First-principles data

We ran r2SCAN meta-GGA on an O atom (neighbours Ga at 1.91 Å (which has 5 O), Ga at 1.93 Å (5 O), In at 2.13 Å (5 O); 3.03 Å from the defect) at an O vacancy (charge 0; the missing O was bonded to 1 In and 2 Ga; nearest metals Ga at 2.0 Å, In at 2.0 Å, Ga at 2.7 Å, Ga at 3.2 Å and In at 3.5 Å) in amorphous In-Ga oxide (In:Ga = 3:1) (remark: not checked against measurements; a learned potential made the glass; with the core hole its sign may differ) and found that its O 1s binding energy shift without final-state effects, relative to the O average in the defect-free film is -0.04 eV and its initial-state chemical shift of the O 1s XPS binding energy from the same atom's defect-free value is 0.26 eV.
When an O atom (bonded to 2 In and 1 Zn; 2.28 Å from the defect) at an O vacancy holding two H (charge +2; as one H on metal and a hydroxyl; the missing O was bonded to 2 In and 1 Ga; nearest metals Ga at 1.9 Å, In at 2.0 Å, In at 2.3 Å, Ga at 3.3 Å and Zn at 3.6 Å) in amorphous InGaZnO<sub>4</sub> generated with a cooling rate of 3 K/ps is calculated with r2SCAN meta-GGA (remark: not checked against measurements; a learned potential made the glass; without the cell's charged background, about 0.2 eV higher per unit of positive charge; with the core hole its sign may differ), the O 1s binding energy shift without final-state effects, relative to the O average in the defect-free film is -0.38 eV and the initial-state chemical shift of the O 1s XPS binding energy from the same atom's defect-free value is 0.27 eV.
When an O atom (bonded to 4 Zn; 3.00 Å from the defect) at an O vacancy (charge 0; the missing O was bonded to 4 Zn; nearest metals Zn at 1.5 Å, Zn at 1.8 Å, Zn at 2.0 Å, Zn at 2.4 Å and Zn at 3.2 Å) in amorphous ternary oxide containing indium and zinc in a mole ratio of 1 to 5 is calculated with r2SCAN meta-GGA (remark: not checked against measurements; a learned potential made the glass; with the core hole its sign may differ), the O 1s binding energy shift without final-state effects, relative to the O average in the defect-free film is 0.16 eV and the initial-state chemical shift of the O 1s XPS binding energy from the same atom's defect-free value is 0.14 eV.
When an O atom (bonded to 1 In and 3 Zn; 3.14 Å from the defect) at an O vacancy (charge +2; the missing O was bonded to 1 In and 3 Zn; nearest metals In at 2.3 Å, Zn at 2.4 Å, Zn at 2.5 Å, Zn at 2.7 Å and Zn at 3.3 Å) in amorphous ternary oxide containing indium and zinc in a mole ratio of 1 to 2 is calculated with r2SCAN meta-GGA (remark: not checked against measurements; a learned potential made the glass; without the cell's charged background, about 0.2 eV higher per unit of positive charge; with the core hole its sign may differ), the O 1s binding energy shift without final-state effects, relative to the O average in the defect-free film is -0.02 eV and the initial-state chemical shift of the O 1s XPS binding energy from the same atom's defect-free value is 0.14 eV.
When an O atom (bonded to 2 In and 2 Zn; 2.94 Å from the defect) at interstitial H (charge -1; as H on metal; nearest metals Zn at 1.6 Å, Zn at 1.9 Å, In at 2.7 Å, Zn at 2.9 Å and Zn at 2.9 Å) in amorphous ternary oxide containing indium and zinc in a mole ratio of 1 to 3 is calculated with r2SCAN meta-GGA (remark: not checked against measurements; a learned potential made the glass; usually not the lowest form at this charge; includes a lasting rearrangement of the glass; without the cell's charged background, about 0.2 eV higher per unit of positive charge; with the core hole its sign may differ), the O 1s binding energy shift without final-state effects, relative to the O average in the defect-free film is -0.25 eV and the initial-state chemical shift of the O 1s XPS binding energy from the same atom's defect-free value is -0.18 eV.
When an O atom (bonded to 2 In and 1 Zn; 3.86 Å from the defect) at interstitial H (charge -1; as H on metal; nearest metals In at 1.8 Å, Zn at 1.9 Å, In at 2.5 Å, In at 2.8 Å and Zn at 2.8 Å) in amorphous ternary oxide containing indium and zinc in a mole ratio of 1 to 1 is calculated with r2SCAN meta-GGA (remark: not checked against measurements; a learned potential made the glass; usually not the lowest form at this charge; without the cell's charged background, about 0.2 eV higher per unit of positive charge; with the core hole its sign may differ), the O 1s binding energy shift without final-state effects, relative to the O average in the defect-free film is -0.03 eV and the initial-state chemical shift of the O 1s XPS binding energy from the same atom's defect-free value is 0.07 eV.
When an O atom (of a hydroxyl; neighbours In at 2.12 Å (which has 5 O), In at 2.14 Å (5 O); H at 0.981 Å; 0.98 Å from the defect) at interstitial H (charge +1; as a hydroxyl; nearest metals In at 2.6 Å, In at 2.7 Å, In at 2.7 Å, Zn at 2.9 Å and Ga at 3.0 Å) in amorphous In-Ga-Zn oxide (In:Ga:Zn = 3:1:2) is calculated with r2SCAN meta-GGA (remark: not checked against measurements; a learned potential made the glass; the structure isn't a minimum in HSE06; without the cell's charged background, about 0.2 eV higher per unit of positive charge; with the core hole its sign may differ), the O 1s binding energy shift without final-state effects, relative to the O average in the defect-free film is 0.70 eV and the initial-state chemical shift of the O 1s XPS binding energy from the same atom's defect-free value is 0.69 eV.
When an O atom (bonded to 1 In, 1 Ga and 2 Zn; 2.91 Å from the defect) at interstitial H (charge -1; as H on metal; nearest metals Zn at 1.6 Å, In at 2.0 Å, In at 2.4 Å, Zn at 2.8 Å and Ga at 3.7 Å) in In-Ga-Zn oxide (amorphous, 2:1:1 metal atomic ratio) is calculated with r2SCAN meta-GGA (remark: not checked against measurements; a learned potential made the glass; usually not the lowest form at this charge; includes a lasting rearrangement of the glass; without the cell's charged background, about 0.2 eV higher per unit of positive charge; with the core hole its sign may differ), the O 1s binding energy shift without final-state effects, relative to the O average in the defect-free film is 0.25 eV and the initial-state chemical shift of the O 1s XPS binding energy from the same atom's defect-free value is -0.04 eV.
When an O atom (bonded to 1 Ga and 2 Zn; 2.94 Å from the defect) at an O vacancy (charge 0; the missing O was bonded to 2 Ga and 1 Zn; nearest metals Ga at 1.4 Å, Ga at 1.6 Å, Zn at 1.7 Å, Ga at 3.1 Å and Ga at 3.5 Å) in In-Ga-Zn oxide (amorphous, 1:1:4 metal atomic ratio) is calculated with r2SCAN meta-GGA (remark: not checked against measurements; a learned potential made the glass; with the core hole its sign may differ), the O 1s binding energy shift without final-state effects, relative to the O average in the defect-free film is -0.41 eV and the initial-state chemical shift of the O 1s XPS binding energy from the same atom's defect-free value is -0.07 eV.
When an O atom (bonded to 2 Ga and 1 Zn; 2.19 Å from the defect) at an O vacancy holding one H (charge -1; as H on metal; the missing O was bonded to 2 Ga and 2 Zn; nearest metals Ga at 1.1 Å, Ga at 1.7 Å, Zn at 2.5 Å, Ga at 3.2 Å and Zn at 3.4 Å) in amorphous ternary oxide containing gallium and zinc in a mole ratio of 2 to 1 is calculated with r2SCAN meta-GGA (remark: not checked against measurements; a learned potential made the glass; metals trap two of the electrons, and in HSE06 such forms are almost never as stable as charge +1; includes a lasting rearrangement of the glass; without the cell's charged background, about 0.2 eV higher per unit of positive charge; with the core hole its sign may differ), the O 1s binding energy shift without final-state effects, relative to the O average in the defect-free film is -0.01 eV and the initial-state chemical shift of the O 1s XPS binding energy from the same atom's defect-free value is 0.27 eV.
We ran r2SCAN meta-GGA on an O atom (bonded to 2 In and 1 Zn; to 3 In and 1 Zn without the defect; 2.29 Å from the defect) at an O vacancy (charge +2; the missing O was bonded to 2 In and 1 Zn; nearest metals Zn at 2.0 Å, In at 2.4 Å, In at 2.5 Å, In at 3.4 Å and In at 3.5 Å) in In-Ga-Zn oxide (amorphous, 5:1:3 metal atomic ratio) (remark: not checked against measurements; a learned potential made the glass; without the cell's charged background, about 0.2 eV higher per unit of positive charge; with the core hole its sign may differ) and found that its O 1s binding energy shift without final-state effects, relative to the O average in the defect-free film is 0.17 eV and its initial-state chemical shift of the O 1s XPS binding energy from the same atom's defect-free value is 0.36 eV.
When an O atom (bonded to 4 In; 3.89 Å from the defect) at an O vacancy (charge +2; the missing O was bonded to 4 In; nearest metals In at 2.0 Å, In at 2.4 Å, In at 2.5 Å, In at 2.7 Å and In at 3.2 Å) in In<sub>2</sub>O<sub>3</sub> (amorphous) is calculated with r2SCAN meta-GGA (remark: not checked against measurements; a learned potential made the glass; includes a lasting rearrangement of the glass; without the cell's charged background, about 0.2 eV higher per unit of positive charge; with the core hole its sign may differ), the O 1s binding energy shift without final-state effects, relative to the O average in the defect-free film is 0.08 eV and the initial-state chemical shift of the O 1s XPS binding energy from the same atom's defect-free value is 0.07 eV.
When an O atom (bonded to 2 In and 1 Ga; to 2 In and 2 Ga without the defect; 2.89 Å from the defect) at interstitial H (charge +1; as a hydroxyl; nearest metals Ga at 2.4 Å, Ga at 2.5 Å, In at 2.7 Å, Ga at 2.8 Å and Ga at 3.0 Å) in amorphous In-Ga oxide (In:Ga = 1:5) is calculated with r2SCAN meta-GGA (remark: not checked against measurements; a learned potential made the glass; without the cell's charged background, about 0.2 eV higher per unit of positive charge; with the core hole its sign may differ), the O 1s binding energy shift without final-state effects, relative to the O average in the defect-free film is -0.52 eV and the initial-state chemical shift of the O 1s XPS binding energy from the same atom's defect-free value is -0.08 eV.
When an O atom (bonded to 4 In; to 3 In without the defect; 3.28 Å from the defect) at an O vacancy (charge 0; the missing O was bonded to 3 In; nearest metals In at 1.6 Å, In at 2.0 Å, In at 2.2 Å, Ga at 3.0 Å and Zn at 3.2 Å) in In-Ga-Zn oxide (amorphous, 4:2:3 metal atomic ratio) is calculated with r2SCAN meta-GGA (remark: not checked against measurements; a learned potential made the glass; with the core hole its sign may differ), the O 1s binding energy shift without final-state effects, relative to the O average in the defect-free film is -0.33 eV and the initial-state chemical shift of the O 1s XPS binding energy from the same atom's defect-free value is 0.26 eV.
When an O atom (bonded to 3 Ga and 1 Zn; 2.92 Å from the defect) at an O vacancy (charge 0; the missing O was bonded to 2 Ga and 1 Zn; nearest metals Ga at 1.5 Å, Ga at 1.6 Å, Zn at 2.1 Å, Zn at 3.4 Å and Ga at 3.5 Å) in amorphous In-Ga-Zn oxide (In:Ga:Zn = 1:2:1) is calculated with r2SCAN meta-GGA (remark: not checked against measurements; a learned potential made the glass; with the core hole its sign may differ), the O 1s binding energy shift without final-state effects, relative to the O average in the defect-free film is 0.51 eV and the initial-state chemical shift of the O 1s XPS binding energy from the same atom's defect-free value is -0.06 eV.
When an O atom (bonded to 2 In and 1 Ga; 3.70 Å from the defect) at an O vacancy (charge 0; the missing O was bonded to 3 In; nearest metals In at 1.9 Å, In at 2.0 Å, In at 2.3 Å, In at 3.5 Å and In at 3.8 Å) in In-Ga-Zn oxide (amorphous, 10:1:1 metal atomic ratio) is calculated with r2SCAN meta-GGA (remark: not checked against measurements; a learned potential made the glass; it may ionize in a larger cell; with the core hole its sign may differ), the O 1s binding energy shift without final-state effects, relative to the O average in the defect-free film is 0.13 eV and the initial-state chemical shift of the O 1s XPS binding energy from the same atom's defect-free value is -0.04 eV.